| Compound | Case | Method | Remark | Binding energy, positive = bound, referenced to 2 separate H interstitial atoms 4.7 Å into the amorphous InGaZnO4, at EF = EC(a-InGaZnO4) [eV] |
|---|---|---|---|---|
| V_O with 2 added H near the a-Al2O3/a-InGaZnO4 interface | z = 0.2 Å into amorphous InGaZnO4, with z = 0 at interface 1 | r2SCAN | one site in one model; a lower structure may be missing; includes a wider rearrangement of the stack; not checked against measurements | -1.33 |